Computed values

| crystal | case | functional | remark | result |
|---|---|---|---|---|
| InGaZnO4 in a low-density amorphous state at 5.53 g/cm³ | O atom (neighbours Ga at 1.83 Å (which has 4 O), Zn at 1.93 Å (4 O), Zn at 1.94 Å (4 O); 2.43 Å from the defect) at interstitial H (charge -1; as H on metal; nearest metals Ga at 1.6 Å, In at 2.5 Å, In at 2.5 Å, Zn at 2.6 Å and Ga at 2.6 Å) | LAK on r²SCAN geometries | such values missed their lab check; a learned potential made the glass; usually not the lowest form at this charge; the sign means little, as η is near 1 | quadrupole coupling C_Q of ¹⁷O -4.27 MHz; field-gradient asymmetry η 0.86 |
| hydroxylated m-HfO2(-111) with terminal and bridging OH coverages of 2.3 and 2.3 nm⁻² | surface Hf atom (bonded to 6 O, and to Cl of the adsorbate; 1.5 Å below the adsorbate-free surface's top heavy atom) beside reacted HCl (split into Cl (on Hf) and H (on O)), coverage 0.76 per nm² | PBEsol ΔSCF on r²SCAN+rVV10 geometries | its lab check passed, but had no case like this; its calibration, in a metal, may not carry over; other products may be lower; less sure for a transition metal in a compound | core-level Hf 4f7/2 binding energy (from the vacuum level of the adsorbate-free surface, calibrated to one measured line) 21.05 eV |
| gas-phase reaction AuMe(C2H4) → AuMe + C2H4 | - | a collision-limit estimate on ωB97M-V//PBE0-D3(BJ) | not checked against measurements | log10 of an upper bound on the high-pressure rate constant in s⁻¹ (200 °C) 4.2; log10 of an upper bound on the high-pressure rate constant in s⁻¹ (300 °C) 6.4; log10 of an upper bound on the high-pressure rate constant in s⁻¹ (400 °C) 7.9 |
| Gd-substituted wurtzite GaN (8.33% cation-site substitution) | (0001) film at +1% biaxial strain, one quasi-random Ga44Gd4N48 cell | r²SCAN | the same calculation in r2SCAN+rVV10 missed its lab check | optical permittivity perpendicular to c 5.72; optical permittivity along c 5.79 |
| dimethylaminosilane on a clean titanium (0001) surface | coverage 0.84 per nm², reacted: split into SiC2H6N (on Ti) and 3 × H (on Ti), 3 Si-H bonds opened | rev-vdW-DF2 | the program warned about an electronic state | shortest bond from adsorbate Si to surface Ti 2.51 Å |
| Hf0.5Zr0.5O2 in the tetragonal P42/nmc structure with Mg replacing 6.25% of the cations, charge-balanced by vacancies on 3.12% of the O sites | clamped to the polar phase's (001) plane at 0% biaxial strain, in its own lowest orientation, one quasi-random Hf15Zr15Mg2O62 cell | r²SCAN+rVV10 | the tetragonal cell is distorted, and is tetragonal only on average | mean Born effective charge of Mg 2.23 e; mean Born effective charge of Hf 5.17 e; mean Born effective charge of Zr 5.30 e; mean Born effective charge of O -2.61 e |
| the reaction Cu(CF3C(O)CC(CF3)O)* → Cu* + CF3C(O)CC(CF3)O* on Cu(111) | - | harmonic transition-state theory on optB88-vdW//rev-vdW-DF2 | the same calculation in rev-vdW-DF2 missed its lab check on barriers | log10 of the forward rate constant in s⁻¹ (200 °C) 10.6; log10 of the forward rate constant in s⁻¹ (300 °C) 10.9; log10 of the forward rate constant in s⁻¹ (400 °C) 11.1; log10 of the backward rate constant in s⁻¹ (300 °C, per site at unit coverages) 12.4 |
| amorphous In-Zn oxide (In:Zn = 1:5) | O atom (bonded to 4 Zn; 2.65 Å from the defect) at interstitial H (charge +1; as a hydroxyl; nearest metals Zn at 2.5 Å, Zn at 2.5 Å, Zn at 2.6 Å, Zn at 2.7 Å and Zn at 2.8 Å) | r²SCAN | such values missed their lab check; a learned potential made the glass; includes a lasting rearrangement of the glass | quadrupole coupling C_Q of ¹⁷O -1.79 MHz; field-gradient asymmetry η 0.89 |